[the Boltzmann equation for a metal (on r2SCAN's electron-phonon coupling, with PBEsol's spin-orbit correction)] CdInTe2 (R-3m, #166), spin-orbit: if heavy: phonon-limited resistivity at 300 K in r2SCAN, with any correction for spin-orbit coupling = 23.06 μΩ cm, phonon-limited resistivity at 300 K along the best direction in r2SCAN, with any correction for spin-orbit coupling = 22.51 μΩ cm, ratio of the highest to the lowest resistivity by direction in r2SCAN, with any correction for spin-orbit coupling = 1.08, mean free path of electrons at 300 K in r2SCAN, with any correction for spin-orbit coupling = 10.9 nm, Drude lifetime of the electrons at 300 K in r2SCAN, with any correction for spin-orbit coupling = 9.5 fs, resistivity at 300 K of a square wire 8 nm wide in r2SCAN, with any correction for spin-orbit coupling = 55.1 μΩ cm
[phonons alone in r2SCAN, at 300 K] Co2GaGe2Ni (Cmmm, #65), spin-orbit: if heavy: phonon-limited resistivity at 300 K in r2SCAN, with any correction for spin-orbit coupling = 7.75 μΩ cm, mean free path of electrons at 300 K in r2SCAN, with any correction for spin-orbit coupling = 15.2 nm
[phonons alone in r2SCAN, at 300 K] Mg2InB2 (R-3m), spin-orbit: if heavy: phonon-limited resistivity at 300 K in r2SCAN, with any correction for spin-orbit coupling = 8.92 μΩ cm, mean free path of electrons at 300 K in r2SCAN, with any correction for spin-orbit coupling = 14.1 nm
[phonons alone in r2SCAN, at 300 K] aluminum diboride (P6/mmm, #191), spin-orbit: if heavy: phonon-limited resistivity at 300 K in r2SCAN, with any correction for spin-orbit coupling = 3.96 μΩ cm, mean free path of electrons at 300 K in r2SCAN, with any correction for spin-orbit coupling = 27.3 nm
[the Boltzmann equation for a metal (on r2SCAN's electron-phonon coupling, with PBEsol's spin-orbit correction)] N2WZr2 (I4/mmm, #139), spin-orbit: if heavy: phonon-limited resistivity at 300 K in r2SCAN, with any correction for spin-orbit coupling = 19.89 μΩ cm, phonon-limited resistivity at 300 K along the best direction = 13.51 μΩ cm, ratio of the highest to the lowest resistivity by direction = 26.93, mean free path of electrons at 300 K in r2SCAN, with any correction for spin-orbit coupling = 7.7 nm, Drude lifetime of the electrons at 300 K in r2SCAN, with any correction for spin-orbit coupling = 9.8 fs, resistivity at 300 K of a square wire 8 nm wide in r2SCAN, with any correction for spin-orbit coupling = 25.3 μΩ cm
[phonons alone in r2SCAN, at 300 K] CrB-type scandium monosilicide (Cmcm, #63), spin-orbit: if heavy: phonon-limited resistivity at 300 K in r2SCAN, with any correction for spin-orbit coupling = 17.71 μΩ cm, mean free path of electrons at 300 K in r2SCAN, with any correction for spin-orbit coupling = 9.3 nm
[phonons alone in r2SCAN, at 300 K] Pd3Zn (P4/mmm, #123), spin-orbit: if heavy: phonon-limited resistivity at 300 K in r2SCAN, with any correction for spin-orbit coupling = 4.41 μΩ cm, mean free path of electrons at 300 K in r2SCAN, with any correction for spin-orbit coupling = 26.0 nm
[phonons alone in r2SCAN, at 300 K] Zr2CH2 (P-3m1), spin-orbit: if heavy: phonon-limited resistivity at 300 K in r2SCAN, with any correction for spin-orbit coupling = 8.04 μΩ cm, mean free path of electrons at 300 K in r2SCAN, with any correction for spin-orbit coupling = 26.6 nm
[phonons alone in r2SCAN, at 300 K] dizirconium carbide (R-3m, #166), spin-orbit: if heavy: phonon-limited resistivity at 300 K in r2SCAN, with any correction for spin-orbit coupling = 25.36 μΩ cm, mean free path of electrons at 300 K in r2SCAN, with any correction for spin-orbit coupling = 6.4 nm